First-principles data

When a neutral missing Zn atom (site 2 of 2) in CdZn2O3 (P63mc, No. 186) (36-atom supercell) is calculated with PW91 (remark: doubtful: the moment doesn't fit the electron count, so bands are partly filled on this k-mesh), the net spin moment of the cell is 1.694 μB and the largest spin moment on one atom is 0.369 μB.
We ran DFT (PBE) on N at the O position in ordered Mg0.5Zn0.5O (R-3m, No. 166) (1 in every 14 substituted) and found that its net spin moment of the cell is 1 μB and its largest spin moment on one atom is 0.391 μB.
When Te substituting for Br in demicheleite-(Br) (BiSBr) (Pnma) (25% Te) is calculated with PBE+D3(BJ), the net spin moment of the cell is 1 μB and the largest spin moment on one atom is 0.321 μB.
We ran RPBE on Pb substituting for In in InAlO3 (R32) (1 in 8) and found that its net spin moment of the cell is 0.926 μB and its largest spin moment on one atom is 0.195 μB.
When a neutral N vacancy (site 2 of 2) in beta-Ge3N4 (P63/m) (28-atom cell) is calculated with DFT (PBEsol) (remark: doubtful: the moment doesn't fit the electron count, so bands are partly filled on this k-mesh), the net spin moment of the cell is 0.507 μB and the largest spin moment on one atom is 0.024 μB.
We ran DFT (r2SCAN) on a neutral Hf antisite on the Ti site (site 2 of 2) in HfTi2VO8 (Pm, No. 6) (24-atom supercell) and found that its net spin moment of the cell is 2 μB and its largest spin moment on one atom is 0.794 μB.
We ran hybrid DFT (HSE06) on Zn substituting for Li (9-fold site) in hexagonal Li3P (P63/mmc) (under +2% of biaxial strain in the (0001) plane, 1 in 54) (remark: doubtful) and found that its net spin moment of the cell is 1 μB.
We ran DFT-LDA on Br at the Se position in ordered GaSe0.5S0.5 (P-6m2, No. 187) (1 in every 8 substituted) (remark: doubtful: the moment doesn't fit the electron count, so bands are partly filled on this k-mesh) and found that its net spin moment of the cell is 0.546 μB and its largest spin moment on one atom is 0.035 μB.
We ran PBE+D3 on Sn at the Sb position in a sheet of InSbSe2Te (with 14.3% tin) (remark: doubtful) and found that its net spin moment of the cell is 0.449 μB and its largest spin moment on one atom is 0.033 μB.
We ran mBJ on Cl at the O position (site 3 of 8) in ordered Sn0.5Si0.5O2 (P21, No. 4) (1 in every 16 substituted) (remark: doubtful) and found that its net spin moment of the cell is 1 μB.
We ran DFT (PBEsol) on Mo at the Ta position in Ta2O5 (Pmmn, No. 59) (with 12.5% molybdenum) (remark: doubtful) and found that its net spin moment of the cell is 0.000 μB and its largest spin moment on one atom is 0.000 μB.
When Ta at the W position in ordered W0.5Mo0.5O3 (P4cc, No. 103) (1 in every 4 substituted) is calculated with DFT (PBEsol) (remark: doubtful: the moment doesn't fit the electron count, so bands are partly filled on this k-mesh), the net spin moment of the cell is 0.530 μB and the largest spin moment on one atom is 0.058 μB.
When Fe at the Mn position in 2-MnP4 (P-1, No. 2) (with 16.7% iron) is calculated with DFT-LDA, the net spin moment of the cell is 1 μB and the largest spin moment on one atom is 0.600 μB.
We ran DFT (PBEsol) on C at the N position (next to 3 Al and 1 In) in ordered Al0.5In0.5N (R3m, No. 160) (with 12.5% carbon) (remark: doubtful) and found that its net spin moment of the cell is 0.341 μB and its largest spin moment on one atom is 0.109 μB.
We ran PBE+D3(BJ) on P at the Te position in In4TeSe2S (P3m1, No. 156) (1 in every 4 substituted) (remark: doubtful) and found that its net spin moment of the cell is 0.325 μB and its largest spin moment on one atom is 0.024 μB.
We ran PBE0 on Cl at the S position (next to 3 Sn) in TiSnS2Se2 (P3m1, No. 156) (1 in every 8 substituted) (remark: doubtful) and found that its net spin moment of the cell is 0.499 μB and its largest spin moment on one atom is 0.041 μB.